Crystal & Method & Remark & Electron barrier [eV] & Hole barrier [eV] \\
\hline
Hf(10$\bar{1}$0)–monolayer WS$_{2}$ interface & r²SCAN+rVV10 with HSE06 band edges & the sheet didn't stay whole; this method failed a lab check: a barrier's change between two contacts, against spectra & 1.22 & 0.845 \\
cubic RhSi(111) contact to TiO$_{2}$(110) [P4$_{2}$/mnm] & r²SCAN+rVV10 with HSE06 band edges & this method failed a lab check: a barrier's change between two metals on one substrate & 0.428 & 2.95 \\
Cmcm TiSi2(010) on Cmcm SnSe(111) & r²SCAN+rVV10 with HSE06 band edges & this method failed a lab check: a barrier's change between two metals on one substrate & 0.0535 & 0.436 \\
tetragonal Mo$_{2}$N(101) contact to tetragonal CdZnTe$_{2}$(100) [zincblende (110)] & r²SCAN+rVV10 with HSE06 band edges & this method failed a lab check: a barrier's change between two metals on one substrate & 0.389 & 1.14 \\
Fm-3m Au(100) on Cmce KO(111), fit 3 & r²SCAN+rVV10 with HSE06 band edges & this method failed a lab check: a barrier's change between two metals on one substrate & 3.31 & 0.926 \\
cubic Ag(110) contact to triclinic Te$_{3}$SeO$_{8}$(001) & r²SCAN+rVV10 with HSE06 band edges & this method failed a lab check: a barrier's change between two metals on one substrate & 0.658 & 3.26 \\
hexagonal Hf$_{2}$S(10$\bar{1}$0) contact to trigonal Te(10$\bar{1}$0), fit 2 & r²SCAN+rVV10 with HSE06 band edges & this method failed a lab check: a barrier's change between two metals on one substrate & 0.533 & -0.121 \\
monolayer ZrSe2 on NbSe2 & r²SCAN+rVV10 with HSE06 band edges & this method failed a lab check: a barrier's change between two contacts, against spectra & 0.751 & 0.292 \\
TiSi2 on CdS(0001) & r²SCAN with HSE06 band edges & this method failed a lab check: a barrier's change between two contacts on one III–V crystal; this method failed a lab check: a barrier's change between two nitrides or other such compounds on Si or Ge & -0.340 & 2.50 \\
HfGe in contact with SiGe(001) & r²SCAN with HSE06 band edges & - & 0.609 & 0.425 \\
cubic Al(110) contact to orthorhombic GdScO$_{3}$(001) & r²SCAN+rVV10 with HSE06 band edges & this method failed a lab check: a barrier's change between two metals on one substrate; 4f levels left out & 3.08 & 3.20 \\
cubic RuAl(100) contact to rhombohedral LaCuO$_{2}$(01$\bar{1}$2) & r²SCAN+rVV10 with HSE06 band edges & this method failed a lab check: a barrier's change between two metals on one substrate & 2.04 & 1.78 \\
orthorhombic NbB(010) contact to monoclinic BiVO$_{4}$(11$\bar{1}$), fit 4 & r²SCAN+rVV10 with HSE06 band edges & this method failed a lab check: a barrier's change between two metals on one substrate & 0.257 & 2.88 \\
Na in contact with GaSb(001) & r²SCAN with HSE06 band edges & this method failed a lab check: a barrier's change between two contacts on one III–V crystal; this method failed a lab check: a barrier's change between two nitrides or other such compounds on Si or Ge & 0.0430 & 0.494 \\
hexagonal Ti$_{2}$InN(0001) contact to cubic BaS(100), fit 2 & r²SCAN+rVV10 with HSE06 band edges & this method failed a lab check: a barrier's change between two metals on one substrate & -0.0102 & 3.08 \\
I4/mmm In(110) on Fm-3m BaS(100) & r²SCAN+rVV10 with HSE06 band edges & this method failed a lab check: a barrier's change between two metals on one substrate & 0.833 & 2.23 \\